W (Im-3m), [-111] step on the (211) surface, obtained from the unreconstructed stepped (312) surface with single-layer steps and 6.7 Å terraces by LDA on rescaled PBEsol geometries (remark: the same calculation in r2SCAN+rVV10 missed its lab check) → step formation energy E_step per unit cell along the step 167 meV, step formation energy β per unit length 61.3 meV/Å
Cu (Fm-3m), [1-10] step on the (110) surface, obtained from the unreconstructed stepped (9 9 -1) surface with single-layer steps and 16.1 Å terraces by PBEsol (remark: the same calculation in r2SCAN+rVV10 missed its lab check; not converged with the slab's thickness or the k-mesh) → step formation energy E_step per unit cell along the step 7 meV, step formation energy β per unit length 2.9 meV/Å
Co (Fm-3m), [011] step on the (100) surface, obtained from the unreconstructed stepped (3 -1 1) surface with single-layer steps and 3.7 Å terraces by r2SCAN+rVV10 on rescaled PBEsol geometries (remark: this method missed its lab check) → step formation energy E_step per unit cell along the step 324 meV, step formation energy β per unit length 130.7 meV/Å
CoSi2, open ledge with line direction [11-2] on the (111)-oriented surface, structure: fluorite (C1), reconstruction: none, terrace termination: full Si-Co-Si layer, step height: one layer, vicinal surface: (597), terrace width: 13.2 Å, edge termination: third lowest in PBEsol energy at mid-range μ, least coordinated atom: Co (CN 4), Si deficiency relative to bulk and terraces: 1 per period by PBEsol (remark: the same calculation in r2SCAN+rVV10 missed its lab check) → formation energy per step period at the center of the chemical potential range bounded by the pure elements 2212 meV, step line energy at the midpoint of the chemical potential range bounded by the pure elements 340.0 meV/Å, ledge energy per edge period in equilibrium with a pure cobalt reservoir 1775 meV, ledge energy per edge period in equilibrium with a pure silicon reservoir 2650 meV
TiN (Fm-3m), open step (edge ∥ [11-2]) on the (111) surface (Ti termination), (7 11 9) vicinal surface, unreconstructed, single-layer step, terrace 13.4 Å, second-lowest edge termination in PBEsol at midway chemical potentials, lowest-coordinated atom Ti with 2 neighbours, zero net excess relative to bulk and terraces by r2SCAN+rVV10 on rescaled PBEsol geometries (remark: this method missed its lab check; run without spin, though a magnetic state lies lower; the unreconstructed terrace may be unstable against steps) → step formation energy E_step per unit cell along the step 697 meV, step formation energy β per unit length 134.4 meV/Å